GAM run on TiCu₃S₄ [P4̄3m, no. 215] finished: electronic density of states near the Fermi level (within about 0.4 eV) = 0.716 states/eV per atom
DFT (PBEsol) run on YAuSi [P6₃mc, no. 186], neutral Si vacancy, 24-atom supercell, referenced to the pure elements finished: energy of formation = 2.00 eV
DFT (PBEsol) run on MoPd₅, film, in (101̄0) orientation,, ~8 Å slab cut parallel to {11-20} of the hexagonal parent structure, with Pt occupying the outermost Pd sites finished: E_vac − EF = 5.38 eV
WC run on A15 Nb₃Au, substitutional Sb on the Nb site, doped with 8.33% antimony finished: electronic density of states near the Fermi level (within about 0.4 eV) = 0.965 states/eV per atom
SG4 run on tungsten diarsenide [C2/m, no. 12], substitutional Fe on the W site, 1 out of 12 finished: electronic density of states near the Fermi level (within about 0.4 eV) = 0.407 states/eV per atom
SOGGA run on La₂Pt₄Ga₃Al [P4̄m2, no. 115], neutral Pt vacancy (site 2 of 3), 30-atom supercell, referenced to the pure elements (remark: doubtful: it includes the strain energy of another functional's geometry) finished: energy of formation = 1.76 eV
r²SCAN+D3(BJ) run on HfMoGa₆ [P4/mmm, no. 123] finished: electronic density of states near the Fermi level (within about 0.4 eV) = 0.365 states/eV per atom
HISS+SOC run on Y₂Pt₂In₃ [C2/m, no. 12] finished: calculated bandgap = 0.00 eV